Simulation summary

interstitial Cu at the Σ7 (321)[-111] symmetric tilt grain boundary in diamond-cubic Si (charge 0, one solute atom per 1.66 nm²) was studied in GGA-PBEsol (remark: not checked against measurements), where its E_seg,min (from a bulk Si interstitial site, negative if bound) equals -0.41 eV.